DFT results

1. ZrTiSi2O8 (I-4m2, tetragonal): WC energy of mixing from ZrSiO4 and TiSiO4 in the I41/amd structure 21.91 meV/atom